| compound | symmetry | system | method | remark | result |
|---|---|---|---|---|---|
| NbRu2Al | Fm-3m | Pt substituting for Ru, 1 in 16 | r²SCAN | - | mean density of states in a window of roughly ±0.4 eV centred on E_F 0.369 states/eV per atom |
| Ti5Si | Cmmm | Mo substituting for Ti (site 1 of 3), 1 in 30 | MS-PBEl | - | mean density of states in a window of roughly ±0.4 eV centred on E_F 1.236 states/eV per atom |
| PuGe₃ | Pm3̄m | - | HISS | not the ground state; doubtful: the cells may be in different spin or electronic states, so their differences needn't come from the stated change | mean density of states in a window of roughly ±0.4 eV centred on E_F 0.508 states/eV per atom; electron spin polarization in an energy window around E_F 20.55 %; largest local magnetic moment (spin contribution) 4.666 μ_B |
| Heusler FeCo₂Ge | - | Mn at the Ge position, sublattice concentration 1/8 | r²SCAN | - | mean density of states in a window of roughly ±0.4 eV centred on E_F 0.209 states/eV per atom; electron spin polarization in an energy window around E_F 58.32 %; total spin moment m_s of the cell 51 μ_B; largest local magnetic moment (spin contribution) 3.618 μ_B |
| PtInGa | F-43m | - | WC | doubtful | mean density of states in a window of roughly ±0.4 eV centred on E_F 0.373 states/eV per atom |
| ScPdCuSn | F4̄3m | neutral H interstitial, supercell of 32 atoms | r2SCAN+D3(BJ) | - | mean density of states in a window of roughly ±0.4 eV centred on E_F 0.298 states/eV per atom |
| HfAgZn | I4mm | neutral H interstitial, supercell of 27 atoms | r²SCAN | - | mean density of states in a window of roughly ±0.4 eV centred on E_F 0.641 states/eV per atom |
| HfPdGe | P6₃mc | In at the Ge position, sublattice concentration 1/12 | r2SCAN+SOC | - | mean density of states in a window of roughly ±0.4 eV centred on E_F 0.179 states/eV per atom |
| LaPdIn4Ga2 | P4/mmm | Mg substituting for In, 1 in 16 | rev-vdW-DF2 | - | mean density of states in a window of roughly ±0.4 eV centred on E_F 0.293 states/eV per atom |
| ScZnSn | Pnma | - | HSEsol | - | mean density of states in a window of roughly ±0.4 eV centred on E_F 0.421 states/eV per atom |
| CaPdAs₂ | P2₁/m | neutral He interstitial, supercell of 32 atoms | rMGGAC | - | mean density of states in a window of roughly ±0.4 eV centred on E_F 0.332 states/eV per atom |
| NbW₂Mo₅ | I4/mmm | neutral W vacancy, supercell of 32 atoms | PBEsol | - | mean density of states in a window of roughly ±0.4 eV centred on E_F 0.616 states/eV per atom |
| UNi₄In | F4̄3m | Ge at the In position, sublattice concentration 1/4 | LDA+SOC | - | mean density of states in a window of roughly ±0.4 eV centred on E_F 1.396 states/eV per atom; largest local magnetic moment (spin contribution) 0.196 μ_B; maximum on-site orbital magnetic moment (absolute value) 0.353 μ_B |
| Sr₂Pd₃AlSi₄ | C222 | - | PBEsol | - | mean density of states in a window of roughly ±0.4 eV centred on E_F 0.370 states/eV per atom |
| TaRh | Pmma | - | r²SCAN | - | mean density of states in a window of roughly ±0.4 eV centred on E_F 0.783 states/eV per atom |
| Ir₂RhCo₄Ni | P4/mmm | neutral Ir vacancy (next to 8 Co and 4 Ni), supercell of 32 atoms | rMS-RPBEl | - | mean density of states in a window of roughly ±0.4 eV centred on E_F 1.145 states/eV per atom; electron spin polarization in an energy window around E_F -22.10 %; total spin moment m_s of the cell 42.07 μ_B; largest local magnetic moment (spin contribution) 2.077 μ_B |